Simulation summary

amorphous InGaZnO4 (cooled at 3 K/ps), O atom (bonded to 1 In, 1 Ga and 1 Zn at 1.92 to 2.10 Å), defect-free, quenched sample 3 by HSE06 on r²SCAN geometries (remark: such values missed their lab check; a learned potential made the glass; the sign means little, as η is near 1) -> electric quadrupole coupling constant C_Q of the O-17 nucleus 3.56 MHz